| crystal | case | functional | remark | result |
|---|---|---|---|---|
| amorphous In-Ga-Zn oxide (In:Ga:Zn = 4:2:3) | Ga atom (bonded to 4 O; 3.12 Å from the defect) at an O vacancy (charge 0; the missing O was bonded to 1 In, 1 Ga and 1 Zn; nearest metals In at 1.4 Å, Zn at 1.9 Å, Zn at 2.7 Å, Ga at 3.1 Å and In at 3.4 Å) | r²SCAN | not checked against measurements; a learned potential made the glass; with the core hole its sign may differ | Ga 1s XPS binding energy shift (initial-state approximation) referenced to the mean of all Ga sites in the defect-free film 0.07 eV; ΔEB(Ga 1s, initial state) with respect to the same site in the defect-free cell -0.06 eV |
| the aqueous cleavage of the Si-N bond of SiF3-NHSiH3 (a cluster model of silicon nitride) by water (helped by acetic acid) | 3 further explicit waters, etchant at 1 mol/L, associative path | PBE0-D3(BJ)/SMD//B3LYP-D4 | this method missed its lab check; in ωB97M-V/SMD it lies below a neighboring minimum, so is no barrier from that side | G(TS2) − G(separated reactants) for H transfer at 25 °C 4.6 kJ mol⁻¹ |
| orthorhombic Hf0.5Zr0.5O2(100) on amorphous SiO2 | O atom (bonded to 1 Zr at 1.94 Å and 1 Hf at 1.94 Å with an angle of 117°; 0.4 Å into the orthorhombic Hf0.5Zr0.5O2 from the interface) in a stack | r²SCAN ΔSCF on HSE06 geometries | atoms' shifts narrowly missed their lab check; one small model of the interface; the alloy is an ordered stand-in | O 1s binding energy shift with respect to the average peak position within the orthorhombic Hf0.5Zr0.5O2 -0.70 eV |
| otherwise H-covered Si(001)-2×1 with rebonded SB steps | reaction SiHCl3(g) → SiHCl2* + Cl* (dissociative adsorption) at two neighbouring rebonded atoms at a step's foot (bare Si and bare Si), 4.73 nm² cell | transition-state theory on rev-vdW-DF2//r²SCAN+rVV10 | r2SCAN+rVV10 missed its lab check on barriers; a barrierless path may exist; a lower path may exist | log k (base 10, s⁻¹) referenced to the adsorbed state, T = 800 °C 11.9; log k (base 10, s⁻¹) referenced to the adsorbed state, T = 1000 °C 12.0 |